When RbNaAg2Te2 (P-3m1, no. 164) is calculated with HSE06 hybrid DFT, the theoretical band-gap energy is 1.3 eV.
We ran HSE06 hybrid DFT on Ag2GeSiTe4 (Fmm2, no. 42) and found that its heat of formation is -0.1 eV/atom.
When LaNa2BiS4 (P2/m, no. 10) is calculated with MACE-MPA-0 (machine-learned potential), the atomic volume is 25 Å³ per atom.
When W3ZrS7Te (P3m1) (-0.8% biaxial strain in the (0001) plane) is calculated with r2SCAN+D3(BJ), the atomic volume is 20 Å³ per atom.
When La3Ag3Sb4 (I-43d, no. 220) (with the lattice vectors of La3Au3Sb4) is calculated with GGA-PBEsol, the hole effective mass (harmonic mean over directions) is 0.501 m_0.
We ran HSE06 hybrid DFT on MnCo2B4 (Immm, no. 71) (collinear uudd ordering) and found that its largest atomic spin magnetic moment is 2.797 μ_B.
When CaB2GeO6 (R-3, no. 148) is calculated with GGA-PBEsol, the ε(0) is 9.
When CsLiTeBr4Cl2 (C2) (at 2 GPa) is calculated with GLLB-SC, the average electron effective mass is 1.27 m_0.
We ran SG4 on ZrNi2Al5 (I4/mmm, no. 139) and found that its DOS within ~0.2 eV of E_F is 0.309 states/eV per atom.
When Ca3Zn2Ga (P-3m1, no. 164) ((10-10) in-plane biaxial strain of -0.5%) is calculated with WC, the DOS within ~0.4 eV of E_F is 0.565 states/eV per atom.
When Rb2TlCl5 (I4mm, no. 107) (with the lattice vectors of Cs2TlCl5) is calculated with TM, the median of the optical transition energies is 8.286 eV.
We ran PET-MAD-S 1.6+D3(BJ) (machine-learned potential) on Sc2In2Sb3F3 (C2, no. 5) and found that its wavenumber of the lowest-lying optical phonon at the Brillouin zone centre (negative if imaginary) is 39.04 cm⁻¹.